## TiO2, interstitial Ag diffusion, anatase, doubly positive, unpaired electrons: 1
RPA+ on HSE06's orbitals results
remark: this method missed its lab check
activation energy for 3D migration: 1.07 eV

## BN in F-43m, Be on B's site next to C on N's site
HSE results
E_bind for Be_B^-1 + C_N^+1 ⇌ (Be_B-C_N)^0 (energy released on pairing): 1.54 eV
E_bind for Be_B^-1 + C_N^0 ⇌ (Be_B-C_N)^-1 (energy released on pairing): 0.41 eV
E_bind for Be_B^-1 + C_N^-1 ⇌ (Be_B-C_N)^-2 (energy released on pairing): -1.86 eV

## SrMgSi2P4 in I-4, (110) surface plane, P termination above SrSi, from the bulk band edges
r²SCAN results
electron affinity: 2.43 eV

## ordered BaHf0.25Ti0.75O3 in I4mm
r²SCAN results
NN Ti–O separation: 1.82 Å
NN Hf–O separation: 2.07 Å
NN Ba–O separation: 2.83 Å

## polar orthorhombic HfO2 in Pca21, interstitial C atom
DD-RSH-CAM results
remark: further charges may be stable
(0/-2) CTL above the VBM: 4.48 eV
(0/-2) CTL below the CBM: 2.70 eV

## Cs4MnAs2S8 in P-1, (-111) surface plane, S termination above 2 Cs, from the bulk band edges
r2SCAN+rVV10 results
electron affinity: 2.54 eV

## Gd2Ni2O5 in P4/mmm
r2SCAN+U results
magnetic moment per atom: 0.00 μB per atom

## BeGeN2 in I-42d, (110) surface, ending in BeGeN2 over BeGeN2
r²SCAN results
outward displacement of the outermost N atoms relative to the slab centre: 0.00 Å
outward displacement of the outermost Be atoms relative to the slab centre: -0.22 Å
outward displacement of the outermost Ge atoms relative to the slab centre: -0.18 Å

## alpha-Al2O3 in R-3c, N on O's site next to a vacancy of O
HSE results
remark: N_O(+4) may not be converged
E_bind for E_F at the VBM (energy released on pairing): -1.37 eV

## Ba2NiTeO6 in R-3m, (10-14) surface plane, a half-occupied layer of Ba termination above O
r2SCAN+U results
lowest empty surface level below the bottom of the conduction band: 0.34 eV
half the trace of the surface stress tensor (tensile positive): 0.8 N/m

## 2H-WS2, interstitial Zn atom, at the allowed chemical potentials that minimize its formation energy
r2SCAN+rVV10 with HSE06 band edges results
remark: further charges may be stable
energy of formation for net charge +2 with the electron chemical potential at the VBM: 1.27 eV
energy of formation for net charge +1 with the electron chemical potential at the VBM: 1.77 eV
energy of formation for net charge 0 with the electron chemical potential at the VBM: 2.63 eV

## K3(CO3)F in R-3c, O-site Cl
r2SCAN with HSE06 band edges results
number of unpaired electrons (q = +1): 0.00
number of unpaired electrons (q = 0): 1
number of unpaired electrons (q = -1): 0.00

## Cr2.5W2.5Si3 in I4/mcm, random alloy
r²SCAN results
mean atomic volume: 13.4 A^3/atom

## ErZn12 in I4/mmm, (100) surface plane, Zn termination above Zn and 4 Zn
r²SCAN results
electron work function: 4.26 eV

## Cu2CdSnSe2S2 in C2, S-site N
r2SCAN with HSE06 band edges results
(0/-1) CTL above the VBM: 0.10 eV
(0/-1) CTL below the CBM: 0.76 eV

## CuN3 in I41/amd, (100) surface, ending in N over CuN, from the bulk band edges
r2SCAN+rVV10 results
electron affinity: 3.88 eV